crystal  case  theory  remark  result
bare W(110)  tris(dimethylamino)silane adsorbed on a full inhibitor layer of butanethiol (bound by BuSH → C4H9S* + ½ H2; 6.1 per nm²), less one molecule per cell,, 1.48 nm² cell, gas at 10 Pa  transition-state theory on r2SCAN+rVV10  not checked against measurements; the reference layer relaxed to a lower form; with estimated vibrations  log10(θ) at adsorption-desorption equilibrium for the intact molecule, 250 °C, reactions ignored -10.0
amorphous HfO2 with 6.7 OH per nm²  trichloro(cyclopentadienyl)hafnium adsorbed on a full inhibitor layer of aniline (bound by aniline + OH* → C6H6N* + H2O; 4.2 per nm²), 1.19 nm² cell, gas at 10 Pa  transition-state theory on r2SCAN+rVV10  not checked against measurements; one patch of a glass that a learned potential made; with estimated vibrations  log10(θ) at adsorption-desorption equilibrium for the intact molecule, 250 °C, reactions ignored -9.0
a-SiO2 (4.1 OH/nm²)  tetrakis(dimethylamido)hafnium adsorbed on a full inhibitor layer of octylphosphonic acid (bound by OctPO3H2 + OH* → PC8H18O3* + H2O; 4.1 per nm²), less one molecule per cell,, 1.45 nm² cell, gas at 10 Pa  transition-state theory on ωB97M-V//r2SCAN+rVV10  not checked against measurements; one patch of a glass that a learned potential made; the reference layer relaxed to a lower form; the slab has a lower form; with estimated vibrations  log10(θ) at adsorption-desorption equilibrium for the intact molecule, 250 °C, reactions ignored -6.7
bare copper(111)  Si(NCO)4 adsorbed on a full inhibitor layer of aniline (bound by aniline → C6H6N* + ½ H2; 5.4 per nm²), 1.48 nm² cell, gas at 10 Pa  transition-state theory on r2SCAN+rVV10  not checked against measurements; with estimated vibrations  log10(θ) at adsorption-desorption equilibrium for the intact molecule, 250 °C, reactions ignored -10.3
amorphous Si3N4 with 4.3 NH2 and 4.3 NH per nm², carrying the product of N-H* + Ru(acac)3 → N-Ru(acac)2* + Hacac  H2 adsorbed, 2.33 nm² cell, gas at 10 Pa  transition-state theory on rev-vdW-DF2//r2SCAN+rVV10  not checked against measurements; one patch of a glass that a learned potential made; the slab has a lower form  log10(θ) at adsorption-desorption equilibrium for the intact molecule, 250 °C, reactions ignored -7.7
clean TiN(100) surface  MoO2Cl2 adsorbed on a full inhibitor layer of iodoethane (bound by EtI → C2H5* + I*; 1.7 per nm²), less one molecule per cell,, 1.78 nm² cell, gas at 10 Pa  transition-state theory on r2SCAN+rVV10  not checked against measurements; its electronic state is in doubt; the inhibitors move aside, over an unknown barrier; with estimated vibrations  log10(θ) at adsorption-desorption equilibrium for the intact molecule, 400 °C, reactions ignored 0.0
Cu2O(100) with 5.6 bridging OH per nm² (a model of copper's native oxide), carrying the product of O-H* + Mo(MeCp)(CO)2(NO) → O-Mo(CO)2(NO)* + MeCpH  H2 adsorbed, 1.43 nm² cell, gas at 10 Pa  transition-state theory on optB88-vdW//r2SCAN+rVV10  not checked against measurements  log10(θ) at adsorption-desorption equilibrium for the intact molecule, 250 °C, reactions ignored -10.0
bare ruthenium(0001)  HfCl4 adsorbed on a full inhibitor layer of 1,2-ethanedithiol (bound by ethanedithiol → C2H5S2* + ½ H2; 3.2 per nm²), less one molecule per cell,, 1.57 nm² cell, gas at 10 Pa  transition-state theory on r2SCAN+rVV10  not checked against measurements; with estimated vibrations  log10(θ) at adsorption-desorption equilibrium for the intact molecule, 250 °C, reactions ignored 0.0